Compound; Space group; Functional; Result
RbBaBiO4; I4mm; r2SCAN meta-GGA; theoretical SOC-corrected minimum direct gap 1.93 eV
KBeScSe3; Cmcm, #63; r2SCAN meta-GGA; "K 3p orbital occupancy per atom 6.0; potassium 3p band centre (filled states only, valence band top at zero) -13.64 eV; Sc 3d orbital occupancy per atom 1.6; Se 4p orbital occupancy per atom 4.7; selenium 4p band centre (filled states only, valence band top at zero) -2.19 eV"
Tl2Np2HfS6; C2/m, #12; r2SCAN+rVV10; "nearest-neighbour bond length d(Hf–S) 2.57 Å; nearest-neighbour bond length d(Np–S) 2.79 Å; nearest-neighbour bond length d(Tl–S) 3.15 Å"
SrPb2MnBr8; P2/m; r2SCAN+U+rVV10; unsigned on-site spin magnetic moment (Mn, w/ SOC) 4.57 Bohr magnetons
SrMg2Rh; Cmcm, #63; r2SCAN meta-GGA; ρλ along the worst axis 24.1 ×10⁻¹⁶ Ω m²
Ho2Rh3Ge5; Ibam; r2SCAN meta-GGA; "mean atoms-in-molecules (AIM) basin volume for Ho 16.2 Å3; mean atoms-in-molecules (AIM) basin volume for Rh 19.3 Å3; mean atoms-in-molecules (AIM) basin volume for Ge 17.0 Å3"
Pa3TeI7; P3m1; r2SCAN+rVV10; "mean atoms-in-molecules (AIM) basin volume for Pa 24.4 Å3; mean atoms-in-molecules (AIM) basin volume for Te 44.4 Å3; mean atoms-in-molecules (AIM) basin volume for I 44.9 Å3"
Zn3AsP; P21/m; r2SCAN meta-GGA; "principal component of the electric field gradient at the arsenic site -6.04 ×10²¹ V/m²; η of the EFG at As 0.42; As quadrupolar coupling constant CQ (absolute value) 45.4 MHz; As NQR frequency ν_NQR (highest line) 23.4 MHz; principal component of the electric field gradient at the phosphorus site -2.06 ×10²¹ V/m²; η of the EFG at P 0.76"
Hf3Cu4Ga2; C2/m; r2SCAN meta-GGA; "reflectivity at 450 nm 41 %; reflectivity at 550 nm 48 %; reflectivity at 633 nm 52 %; reflectivity at 650 nm 53 %"
La2PdAu3Sn4; P-4m2, #115; r2SCAN meta-GGA; density of states at the Fermi level 0.43 per eV per atom
LuAu3Al7; R-3c, #167; r2SCAN meta-GGA; "imaginary part of the interband dielectric function at 3 eV 22; imaginary part of the interband dielectric function at 5 eV 6.8"
Mg3CoBr8; R-3m, #166; r2SCAN+U+rVV10; mean atomic volume 26.1 A^3/atom
NaYbNiWO6; P21, #4; r2SCAN+U; "mh at 5° to the (001) plane normal 3.8 m_e; b-axis hole mass mh,b 10 m_e; valence-band hole effective mass at an angle of 5° to a 14 m_e"
Na2HfTe3; C2/m, #12; r2SCAN+rVV10; "nearest-neighbour bond length d(Hf–Te) 2.89 Å; nearest-neighbour bond length d(Na–Te) 3.07 Å"
Pd2CuSn; P4/mmm, #123; r2SCAN meta-GGA; "bare Drude plasma energy 6.47 eV; unscreened plasma energy (minimum over polarisation directions) 5.67 eV; lowest volume plasmon energy Ep 14.72 eV; negative of the ratio of the real to the imaginary part of the permittivity at 633 nm 0.36; solar-weighted absorptance of an optically thick sample 36 %; VLT (10 nm film) 28 %"
Cu2NpI6; C2/m, #12; r2SCAN+rVV10; "site-resolved magnetic moment (Cu) -0.19 Bohr magnetons; site-resolved magnetic moment (Np) 3.67 Bohr magnetons"
YPdZnGe2; I-4m2, #119; r2SCAN meta-GGA; formation energy per atom -0.69 eV atom⁻¹
K6H2Cl3F; C2/m, #12; r2SCAN+rVV10; "electron DOS effective mass 1.5 m_e; conduction band effective density of states Nc at 300 K 4.6e+19 per cm³; spacing of the two lowest CBs 0.01 eV; effective mass of holes 9.9 m_e; hole DOS mass mdh 14 m_e; VB effective density of states at 300 K 1.3e+21 per cm³"
Mg2MnF6; P42/mnm; r2SCAN+U; "ab-plane effective electron mass 0.55 m_e; c-axis electron effective mass 0.52 m_e"
CaY3Ru2; P4/mmm; r2SCAN meta-GGA; "Ru quadrupolar coupling constant CQ (absolute value) 29.6 MHz; Ru NQR frequency ν_NQR (highest line) 8.87 MHz"
Sc2NiIr; P4/mmm, #123; r2SCAN meta-GGA; "Ni quadrupolar coupling constant CQ (absolute value) 1.17 MHz; Ni NQR frequency ν_NQR (highest line) 0.586 MHz"
Y5O4(SeO3)2Br3; C2/m, #12; r2SCAN meta-GGA; "Y 4d orbital occupancy per atom 1.2; yttrium 4d band centre (filled states only, valence band top at zero) -2.55 eV; Se 4p orbital occupancy per atom 2.1; selenium 4p band centre (filled states only, valence band top at zero) -5.46 eV; Br 4p orbital occupancy per atom 5.5; bromine 4p band centre (filled states only, valence band top at zero) -0.94 eV"
MnPd7Te2; I4/mmm; r2SCAN meta-GGA; "imaginary part of the interband dielectric function at 3 eV 11; imaginary part of the interband dielectric function at 5 eV 4.6"
Tl2Al2O(PO4)2; P-1; r2SCAN meta-GGA; "me* at 10° from [110] 1.1 m_e; electron m* at 18° relative to the a axis 1.5 m_e; effective electron mass at 11° to the ab-plane normal 1.9 m_e"